{"compound": "fluorite-type CoSi2", "space_group": "Fm-3m", "system": "Be substitutional on Si, substitution level 1/32", "method": "HSE06", "density of states within about 0.4 eV of the Fermi level [states/eV per atom]": 0.309}
{"compound": "In4S3Se3", "space_group": "C2", "system": "(100) face, d_slab = 19.6 Å", "method": "HSE06", "calculated band gap [eV]": 1.07}
{"compound": "antifluorite Li2O", "system": "As substitutional on O, substitution level 1/16", "method": "r2SCAN+D3(BJ)", "substitution energy [eV]": 8.36}
{"compound": "Ti4AuSiN2", "space_group": "P-6m2", "system": "neutral Au interstitial, 32-atom cell", "method": "PBEsol", "density of states within about 0.4 eV of the Fermi level [states/eV per atom]": 0.528}
{"compound": "TaPt2S3Se3", "space_group": "P3m1", "system": "neutral Ta vacancy, 36-atom cell", "method": "HSE06+D3(BJ)", "density of states within about 0.4 eV of the Fermi level [states/eV per atom]": 0.188}
{"compound": "SrCa2Zn2Ga2", "space_group": "R-3m", "system": "(11-20) face, d_slab = 11.2 Å", "method": "HSE06", "density of states within about 0.2 eV of the Fermi level [states/eV per atom]": 0.385}
{"compound": "BaIn", "space_group": "Cmcm", "system": "(010) face, d_slab = 18.7 Å", "method": "r²SCAN", "surface energy [J/m2]": 0.37}
{"compound": "SrPd3Au2", "space_group": "P6/mmm", "method": "r2SCAN+SOC", "density of states within about 0.4 eV of the Fermi level [states/eV per atom]": 0.544}
{"compound": "Sn5S8Se2", "space_group": "P-3m1", "system": "Ge substitutional on Sn (site 1 of 3), substitution level 1/15", "method": "r2SCAN+D3(BJ)", "lattice constant a [Å]": 3.677, "lattice constant c [Å]": 30.03, "mean distance from the doped site to its 6 nearest neighbours [Å]": 2.458, "change in volume per atom [%]": -0.883}
{"compound": "Hf2TiN2", "space_group": "C2/m", "system": "(001) face, d_slab = 16.9 Å", "method": "PBEsol", "work function [eV]": 3.16}
{"compound": "HfZr2", "space_group": "P6/mmm", "method": "HISS", "density of states within about 0.2 eV of the Fermi level [states/eV per atom]": 0.476, "mean Fermi velocity [10⁵ m/s]": 3.792}
{"compound": "LaY3Te4", "space_group": "Cmmm", "system": "neutral Y vacancy (site 2 of 2), 32-atom cell, from the pure elements", "method": "SevenNet-0 (machine-learned potential)", "defect formation energy [eV]": 0.31}
{"compound": "Pb2Sn2HgS5", "space_group": "Cm", "method": "r²SCAN", "volume [Å³/atom]": 25.9}
{"compound": "LuNiAl2", "space_group": "Cmcm", "method": "BLYP", "remark": "doubtful: it includes the strain energy of another functional's geometry", "energy of formation [eV/atom]": -0.66}
{"compound": "AuAg4In", "space_group": "Cmmm", "system": "(010) face, d_slab = 12.5 Å", "method": "HSE06", "remark": "doubtful: it includes the strain energy of another functional's geometry", "surface energy [J/m2]": 0.93}
{"compound": "InGa7P2As6", "space_group": "Cm", "system": "Bi substitutional on As (site 3 of 6), substitution level 1/12", "method": "r²SCAN", "calculated widest gap near the Fermi level [eV]": 0.542, "calculated gap between filled and empty levels [eV]": 0.542}
{"compound": "K3WS4", "space_group": "I-43m", "system": "(001) face, d_slab = 15.2 Å", "method": "MACE-MPA-0 (machine-learned potential)", "surface energy [J/m2]": 0.21}
{"compound": "Sc2AuAg3", "space_group": "P4mm", "system": "Cd substituting for Ag (next to 5 Ag and 5 Sc), 1 in 12", "method": "r2SCAN-L", "density of states within about 0.4 eV of the Fermi level [states/eV per atom]": 0.389}
{"compound": "Sc3Ga2N5", "system": "(001) film, about 8 Å thick ({110} on the underlying cubic axes), with Sb for the outermost N", "method": "HISS+SOC", "calculated band gap [eV]": 0.00}
{"compound": "CrCo2GaC", "space_group": "P4/mmm", "system": "neutral antisite Ga on the Co sublattice, 30 atoms per supercell", "method": "HSE06", "largest spin moment on one atom [μB]": 2.098}
{"compound": "PtPd5", "space_group": "P-6m2", "system": "Cd substituting for Pd (site 2 of 3), 1 in 45", "method": "PET-OMat-S (machine-learned potential)", "substitution energy [eV]": -1.01}
{"compound": "YBiMo2N6", "space_group": "C2/c", "method": "r²SCAN", "volume [Å³/atom]": 15.5}
{"compound": "SnGeSi8", "space_group": "Cm", "method": "PET-MAD-S 1.6 (machine-learned potential)", "elastic Debye temperature [K]": 462.7}
{"compound": "HgTlCl", "space_group": "P4/nmm", "system": "(100) face, d_slab = 8.7 Å", "method": "r²SCAN", "electron affinity [eV]": 3.52}
{"compound": "SrNi4Cu8", "space_group": "C2/m", "system": "Co substitutional on Ni, substitution level 1/8", "method": "BEEF-vdW", "density of states within about 0.4 eV of the Fermi level [states/eV per atom]": 0.633, "spin polarisation near the Fermi level [%]": -15.17, "net spin moment of the cell [μB]": 1.452, "largest spin moment on one atom [μB]": 1.215}
{"compound": "Zr8N3O2", "space_group": "C2/m", "method": "PBEsol", "density of states within about 0.4 eV of the Fermi level [states/eV per atom]": 0.523}
{"compound": "Hf5Mo5Ge6", "space_group": "P321", "system": "neutral Mo vacancy (13-fold site), 32 atoms per supercell", "method": "r²SCAN", "density of states within about 0.4 eV of the Fermi level [states/eV per atom]": 0.580}
{"compound": "TaNb4Cu4Si4", "space_group": "I4/m", "system": "Ag substituting for Cu, 1 in 8", "method": "LDA (VWN)", "density of states within about 0.4 eV of the Fermi level [states/eV per atom]": 0.339}
{"compound": "Au13Ag3", "space_group": "Amm2", "system": "neutral Au vacancy (site 1 of 7), supercell size: 32 atoms, chemical potential limit: Au-rich", "method": "SevenNet-0 (machine-learned potential)", "defect formation energy [eV]": 0.49}
{"compound": "YZnAl", "space_group": "P-62m", "method": "PBEsol", "density of states within about 0.4 eV of the Fermi level [states/eV per atom]": 0.475}
{"compound": "SrMg2Rh2", "space_group": "P4/mbm", "system": "(100) face, d_slab = 7.8 Å", "method": "PET-MAD-S 1.6 (machine-learned potential)", "surface energy [J/m2]": 1.28}
{"compound": "TiSiNbGe3", "space_group": "C2", "system": "neutral Ge vacancy (next to 3 Ge, 3 Nb, 2 Si and 2 Ti), 36 atoms per supercell", "method": "r²SCAN", "density of states within about 0.4 eV of the Fermi level [states/eV per atom]": 0.348}